{"compound": "amorphous InGaZnO4 generated with a cooling rate of 270 K/ps", "system": "O atom (bonded to 1 In and 2 Ga at 1.84 to 2.14 Å), non-defective cell, melt-quench realization 2", "method": "r²SCAN", "remark": "such values missed their lab check; a learned potential made the glass", "quadrupole coupling C_Q of ¹⁷O [MHz]": 5.02, "field-gradient asymmetry η": 0.51}